Crystal  Symmetry  System  Method  Remark  Result
amorphous gallium zinc oxide with an atomic Ga:Zn ratio of 1:1  -  O atom (bonded to 2 Ga and 2 Zn; 3.73 Å from the defect) at interstitial H (charge -1; as H on metal; nearest metals Zn at 1.7 Å, Ga at 1.8 Å, Zn at 2.6 Å, Ga at 2.7 Å and Zn at 2.7 Å)  r²SCAN  not checked against measurements; a learned potential made the glass; usually not the lowest form at this charge; without the cell's charged background, about 0.2 eV higher per unit of positive charge; with the core hole its sign may differ  initial-state O 1s binding-energy shift (relative to its element's mean in the defect-free film) 0.68 eV; initial-state O 1s binding-energy shift (relative to the same atom without the defect) -0.37 eV
H_i in a-In-Sn-O (In:Sn = 9:1)  -  Δμ = 0 relative to ½H2, EF = CBM, sample 2 with 153 atoms  r²SCAN  a learned potential made the glass; not checked against measurements; the trap may ionise in a larger cell  formation energy at the most stable site (charge -1, as a hydroxyl beside two trapped electrons) 0.84 eV
amorphous oxide with a metal composition of In:Ga:Zn = 5:1:3  -  O atom (bonded to 1 In and 2 Ga; 3.71 Å from the defect) at interstitial H (charge -1; as a hydroxyl; nearest metals Zn at 2.3 Å, Zn at 2.4 Å, In at 2.5 Å, Zn at 2.7 Å and Ga at 2.8 Å)  HSE06 on r2SCAN geometries  such values missed their lab check; a learned potential made the glass; the structure isn't a minimum in HSE06; it may ionize in a larger cell; metals trap two of the electrons, and in HSE06 such forms are almost never as stable as charge +1; includes a lasting rearrangement of the glass; the sign means little, as η is near 1  quadrupole coupling C_Q of ¹⁷O 4.84 MHz
ordered Hf0.5Zr0.5O2  Pc  Cr_Hf, polar orthorhombic phase, Hf and Zr in alternate (001) planes, charge -1, spin 3/2, about C1 symmetry, nucleus: O with 2 Zr at 2.08 to 2.21 Å, 1 Cr at 2.21 Å and 1 Hf at 2.24 Å, 2.21 Å from the atom with the most spin  HSE06  -  net p spin on the atom (in its PAW sphere) 0.002 electrons
gas-phase insertion SiH(N(CH3)2)3 + GeH2 → CH3N(CH3)Si(GeH3)(N(CH3)2)N(CH3)CH3  -  -  ωB97X-D3(BJ)  -  Si-H distance (broken bond, in the product) 3.27 Å; Si-H Mayer bond order (broken bond, in the product) 0.00; Si-Ge distance (new bond in the product) 2.38 Å; Si-Ge Mayer bond order (new bond in the product) 0.99; Ge-H distance (new bond in the product) 1.54 Å; Ge-H Mayer bond order (new bond in the product) 0.95
the fourth transition state in the aqueous cleavage of the Si-O bond of Si(OSiH3)F2-OSiH3 (a cluster model of SiO2) by F⁻  -  6 further explicit waters, etchant at 1 mol/L, associative path; at this point: H transfer  B3LYP-D4/C-PCM  -  Si-O distance (bond to the leaving group) 1.857 Å; magnitude of the imaginary frequency 572 cm-1
the aqueous cleavage of the Zr-O bond of Zr(OH)F2-OZr(OH)3 (a cluster model of ZrO2) by acid hydrolysis with H3O⁺  -  3 further explicit waters, etchant at 1 mol/L, hydrolysis  ωB97M-V/SMD//B3LYP-D4  this method missed its lab check; includes the metal's uptake of water; the metal may hold too few waters; forms with a further bridge, which can be much lower, were left out  electronic energy of the reactant complex relative to the separated reactants -194.9 kJ/mol; electronic energy of the transition state relative to the separated reactants (Zr-O breaks) -132.9 kJ/mol; electronic energy of the product complex relative to the separated reactants -147.9 kJ/mol
Ni2Si  Pnma  Fe_Si, element-rich limits at μi = μi(pure element) or where a vacancy formation energy reaches zero, other compounds neglected  r²SCAN  not checked against measurements  solution energy (Ni-rich, Fe from bulk Fe) 0.00 eV; solution energy (Si-rich, Fe from bulk Fe) 1.58 eV
bare (1-102) surface of α-Al2O3  -  ordered monolayer of the carboxylic acid C7H6O2 (R-COOH → RCOO* + H*, R = phenyl, H* on a surface anion), molecules packed at 2.74 per nm², 2 to a cell  BEEF-vdW on rev-vdW-DF2 geometries  this kind of calculation missed its lab check; such changes were mostly too negative  change in work function on coating (the step in the vacuum level, with no band bending) -1.04 eV
α-Ga2O3 (R-3c) doped with Ge on 3.12% of the Ga sites (1.3×10²¹ cm⁻³)  -  periodic dopants in charge state q = 0, undoped lattice parameters from r2SCAN, w/o SOC  r²SCAN  not checked against measurements  Fermi level above the conduction band edge (undoped host with as many electrons in rigid bands) 1.280 eV; density of states at the Fermi level (undoped host with as many electrons in rigid bands) 2e+21 per eV per cm³
TiAl3  I4/mmm  decohesion between adjacent (101) planes, D022 structure, cut plane spacing 0.87 Å, both fracture faces Al-terminated  r²SCAN  r2SCAN probably overstates the clean faces' magnetism  traction (at a rigid opening of 1.05 Å) 22.5 GPa; traction (at a rigid opening of 1.4 Å) 16.3 GPa; traction (at a rigid opening of 1.9 Å) 9.34 GPa; traction (at a rigid opening of 2.6 Å) 4.05 GPa; traction (at a rigid opening of 3.6 Å) 1.25 GPa
amorphous oxide with a metal composition of In:Ga:Zn = 1:3:2  -  Ga atom (bonded to 4 O; 3.83 Å from the defect) at an O vacancy (charge 0; the missing O was bonded to 1 In and 2 Zn; nearest metals Zn at 1.8 Å, In at 1.8 Å, Zn at 1.8 Å, In at 3.4 Å and In at 3.4 Å)  r²SCAN  not checked against measurements; a learned potential made the glass; with the core hole its sign may differ  initial-state Ga 1s binding-energy shift (relative to its element's mean in the defect-free film) 0.12 eV; initial-state Ga 1s binding-energy shift (relative to the same atom without the defect) 0.01 eV
amorphous In-Zn oxide (In:Zn = 1:2)  -  Zn atom (bonded to 4 O; 2.54 Å from the defect) at interstitial H (charge +1; as a hydroxyl; nearest metals Zn at 2.4 Å, Zn at 2.5 Å, In at 2.7 Å, In at 2.7 Å and Zn at 3.0 Å)  r²SCAN  not checked against measurements; a learned potential made the glass; without the cell's charged background, about 0.2 eV higher per unit of positive charge; with the core hole its sign may differ  initial-state Zn 1s binding-energy shift (relative to its element's mean in the defect-free film) 0.12 eV; initial-state Zn 1s binding-energy shift (relative to the same atom without the defect) 0.35 eV
reaction of adsorbed NH3 with adsorbed F to form adsorbed NH2 and adsorbed HF on the Al-terminated (10-11) facet of Ni2Al3  -  -  harmonic transition-state theory on RPBE//rev-vdW-DF2  -  log10 of the backward rate constant in s⁻¹ (300 °C, per site at unit coverages) 9.4
single adatom of W on Cu(100) with one quarter of its top-layer sites taken by Ag  -  -  r2SCAN+rVV10  this method missed its lab check on metal adatoms; the adatom is metastable, as it's lower once it enters or rearranges the surface; the added element's arrangement is assumed  adsorption energy from the free atom (negative if bound) -3.278 eV
amorphous indium gallium oxide with an atomic In:Ga ratio of 2:1  -  O atom (bonded to 3 In and 1 Ga; 3.23 Å from the defect) at interstitial H (charge +1; as a hydroxyl; nearest metals In at 2.5 Å, In at 2.6 Å, Ga at 2.6 Å, In at 3.0 Å and In at 3.3 Å)  HSE06 on r2SCAN geometries  such values missed their lab check; a learned potential made the glass  quadrupole coupling C_Q of ¹⁷O 2.08 MHz